Nb4Mo3Pt (Pmmm, orthorhombic) | HSEsol | DOS near E_F (about ±0.4 eV): 0.508 states/eV per atom
NiPd3In4 (Im-3m) | SCAN | DOS near E_F (about ±0.4 eV): 0.368 states/eV per atom
Ga3AlSeTe3S2 (Cm) | DFT (PBEsol) | DOS near E_F (about ±0.4 eV): 0.092 states/eV per atom | mixing enthalpy with respect to Cm Ga3AlSeTe5 and Cm Ga3AlSeS5: 49.11 meV per atom
Cs2ZnCl5 (P4/mmm) | DFT (PBEsol) | DOS near E_F (about ±0.4 eV): 1.070 states/eV per atom | c11: 11.07 GPa | c12: 15.54 GPa | c13: 10.66 GPa | c33: 34.11 GPa | c44: 9.69 GPa
titanium tritelluride (TiTe3) (P2_1/m, monoclinic) | r²SCAN+D3(BJ) | DOS near E_F (about ±0.4 eV): 0.335 states/eV per atom | largest normal-mode wavenumber at the simulation cell's Brillouin-zone center: 259.3 1/cm
Sc2MnNiAu8 (I4/mmm, tetragonal) | v2-sregTM | DOS near E_F (about ±0.4 eV): 0.515 states/eV per atom | spin polarization near the Fermi level: -14.90 % | maximum spin magnetic moment on a single atom: 3.982 μB
Ta10ZrV (C2/m, monoclinic) | DFT (r2SCAN) | DOS near E_F (about ±0.4 eV): 1.388 states/eV per atom
MnFeIr6Al4 (C2/m, monoclinic) | r²SCAN+rVV10 | DOS near E_F (about ±0.4 eV): 0.188 states/eV per atom | spin polarization near the Fermi level: 44.56 % | maximum spin magnetic moment on a single atom: 3.891 μB
La3LuLi4O4 (I4mm) | DFT (r2SCAN) | DOS near E_F (about ±0.4 eV): 0.452 states/eV per atom
NbTaAl10 (P312) | DFT (PBEsol) | DOS near E_F (about ±0.4 eV): 0.562 states/eV per atom
LaNi2Si2 (I4/mmm, tetragonal) | HSE12s | DOS near E_F (about ±0.4 eV): 0.516 states/eV per atom
IrRhPt10 (I4/mmm, tetragonal), +1.5% biaxial strain parallel to (001) | optB86b-vdW | DOS near E_F (about ±0.4 eV): 1.510 states/eV per atom
Ta8NiSi3 (P422, tetragonal) | DFT (r2SCAN) | DOS near E_F (about ±0.4 eV): 0.597 states/eV per atom
LaFeSi2 (C2/m) | MS0 | DOS near E_F (about ±0.4 eV): 0.742 states/eV per atom
W2Al2S5O3 (P1, triclinic) | DFT (PBEsol) | DOS near E_F (about ±0.4 eV): 0.317 states/eV per atom | G_VRH: 52.42 GPa | Hill Young's modulus E_H: 136.5 GPa | largest normal-mode wavenumber at the simulation cell's Brillouin-zone center: 821.6 1/cm | mixing enthalpy with respect to P21/c WAlO4 and P21/c WAlS4: 93.29 meV per atom | ν_H: 0.302
CrRh4CuGa2 (P4/mmm, tetragonal), under an applied pressure of 7.5 GPa | DFT (r2SCAN) | DOS near E_F (about ±0.4 eV): 0.468 states/eV per atom | largest normal-mode wavenumber at the simulation cell's Brillouin-zone center: 294.2 1/cm | maximum spin magnetic moment on a single atom: 2.624 μB